Calculated properties

formula, space group, case, functional, remark, result
W2TiCr3, Amm2, -, HSE06, -, average DOS within approximately ±0.2 eV of the Fermi level 0.403 states/eV per atom
WRu5, P-62m, -, PBEsol, -, average DOS within approximately ±0.2 eV of the Fermi level 0.755 states/eV per atom; Voigt–Reuss–Hill shear modulus 204.2 GPa; isotropic Young's modulus in the Voigt–Reuss–Hill (VRH) scheme 511.1 GPa; c11 602.5 GPa; c12 215.0 GPa; c13 191.2 GPa
Sc4RuIr3, I4/mmm, -, vdW-DF, -, average DOS within approximately ±0.2 eV of the Fermi level 0.310 states/eV per atom
Ta2Fe3Mn, R-3m, -, r²SCAN+rVV10, -, average DOS within approximately ±0.2 eV of the Fermi level 0.757 states/eV per atom; spin polarization near the Fermi level 12.03 %; maximum spin magnetic moment on a single atom 2.241 μB
Nb2CSi, Pmm2, on the lattice of W2CSi, rMS-RPBEl, -, average DOS within approximately ±0.2 eV of the Fermi level 0.667 states/eV per atom; Fermi velocity averaged over the Fermi surface 3.094 10⁵ m/s
LiAg, R-3m, -, r²SCAN+D3(BJ)-ATM+SOC, -, average DOS within approximately ±0.2 eV of the Fermi level 0.306 states/eV per atom; Fermi velocity averaged over the Fermi surface 10.82 10⁵ m/s
TiAuIn2, P4/mmm, -, WC, -, average DOS within approximately ±0.2 eV of the Fermi level 0.571 states/eV per atom; Fermi velocity averaged over the Fermi surface 4.204 10⁵ m/s
Ni2AgGa2, P-3m1, on the lattice of Pt2AgGa2, HSE06, -, average DOS within approximately ±0.2 eV of the Fermi level 0.385 states/eV per atom
Ta2Pt, I4/mmm, -, LDA, -, average DOS within approximately ±0.2 eV of the Fermi level 0.972 states/eV per atom; Fermi velocity averaged over the Fermi surface 3.864 10⁵ m/s
TiV2WN4, P3m1, on the lattice of TiTa2WN4, r²SCAN+SOC, -, average DOS within approximately ±0.2 eV of the Fermi level 0.294 states/eV per atom
FeCuN, P4/nmm, -, LDA+U, -, average DOS within approximately ±0.2 eV of the Fermi level 0.397 states/eV per atom; spin polarization near the Fermi level 3.05 %; maximum spin magnetic moment on a single atom 3.433 μB
FeAl2Si, P63/mmc, -, PBEsol, -, average DOS within approximately ±0.2 eV of the Fermi level 0.360 states/eV per atom; Voigt–Reuss–Hill shear modulus 68.78 GPa; isotropic Young's modulus in the Voigt–Reuss–Hill (VRH) scheme 179.9 GPa; c11 270.4 GPa; c12 190.5 GPa; c13 52.79 GPa
Ta2VGe6, C222, -, r²SCAN+rVV10, -, average DOS within approximately ±0.2 eV of the Fermi level 0.425 states/eV per atom
TiMoPtAl5, Pmm2, -, r²SCAN+rVV10, -, average DOS within approximately ±0.2 eV of the Fermi level 0.518 states/eV per atom
Mn4TlAl, Cmmm, -, LDA, -, average DOS within approximately ±0.2 eV of the Fermi level 1.002 states/eV per atom
VPd2Au, P4/mmm, +1.5% uniaxial strain along [100], HISS+SOC, -, average DOS within approximately ±0.2 eV of the Fermi level 0.436 states/eV per atom; Fermi velocity averaged over the Fermi surface 6.211 10⁵ m/s; energy relative to the unstrained structure 1.002 meV per atom; uniaxial tensile stress (negative in compression) 1.606 GPa
La2InCd, P4/mmm, -, r²SCAN+D4, -, average DOS within approximately ±0.2 eV of the Fermi level 0.987 states/eV per atom; Fermi velocity averaged over the Fermi surface 2.594 10⁵ m/s
Rh2CdZn3, Cmmm, -, HSE06, -, average DOS within approximately ±0.2 eV of the Fermi level 0.254 states/eV per atom
Cu2Rh3Al5, P4/mmm, -, HSE06, -, average DOS within approximately ±0.2 eV of the Fermi level 0.221 states/eV per atom
MgLa4Al, P4/mmm, -, BEEF-vdW, doubtful, average DOS within approximately ±0.2 eV of the Fermi level 1.389 states/eV per atom
Pd2CuIn, P4/mmm, -, r2SCAN, -, average DOS within approximately ±0.2 eV of the Fermi level 0.214 states/eV per atom; Fermi velocity averaged over the Fermi surface 6.696 10⁵ m/s; isotropically averaged Drude plasma energy 5.061 eV; intraband plasma frequency ωp (E ∥ ab) 4.421 eV; Drude ħω_p (c-axis component) 6.146 eV; ⟨ρλ⟩ (orientational average) 17.13 10⁻¹⁶ Ω m²
PdAuMg, I4mm, -, HSE06, -, average DOS within approximately ±0.2 eV of the Fermi level 0.280 states/eV per atom; Fermi velocity averaged over the Fermi surface 9.807 10⁵ m/s
Ge2TeSe4S2, C2, -1% uniaxial strain along [010], LDA, -, average DOS within approximately ±0.2 eV of the Fermi level 0.192 states/eV per atom; energy relative to the unstrained structure 0.495 meV per atom; uniaxial tensile stress (negative in compression) -0.719 GPa
MgTaCo2, P4/mmm, "+1.6% biaxial strain in the (001) plane, other dimensions held", r2SCAN, -, average DOS within approximately ±0.2 eV of the Fermi level 0.504 states/eV per atom; Fermi velocity averaged over the Fermi surface 3.787 10⁵ m/s; spin polarization near the Fermi level 23.91 %; maximum spin magnetic moment on a single atom 1.082 μB; energy relative to the unstrained structure 7.853 meV per atom; average of the two in-plane principal stresses (tension taken as positive) 5.200 GPa
LaAg2Si2, I4/mmm, -, PBEsol+U+SOC, -, average DOS within approximately ±0.2 eV of the Fermi level 0.259 states/eV per atom
Rh2PdAl, P4/mmm, on the lattice of Rh2CuAl, r2SCAN, -, average DOS within approximately ±0.2 eV of the Fermi level 0.831 states/eV per atom; Fermi velocity averaged over the Fermi surface 3.280 10⁵ m/s
BaMgCu, P4/nmm, -, HSE06, -, average DOS within approximately ±0.2 eV of the Fermi level 0.756 states/eV per atom
Mg3CdCu2, P4/mmm, -, SOGGA11, -, average DOS within approximately ±0.2 eV of the Fermi level 0.305 states/eV per atom
Ta3Mo, P2/m, -, rMS-RPBEl, -, average DOS within approximately ±0.2 eV of the Fermi level 1.031 states/eV per atom; Fermi velocity averaged over the Fermi surface 4.596 10⁵ m/s
YScPdCu, Amm2, -, rMS-RPBEl, -, average DOS within approximately ±0.2 eV of the Fermi level 0.682 states/eV per atom; Fermi velocity averaged over the Fermi surface 3.824 10⁵ m/s
orthorhombic Cu2GeSe3, Imm2, -0.5% biaxial strain in the (010) plane, LDA, -, average DOS within approximately ±0.2 eV of the Fermi level 0.145 states/eV per atom
Ta5Si, R-3m, -, AM05, -, average DOS within approximately ±0.2 eV of the Fermi level 0.798 states/eV per atom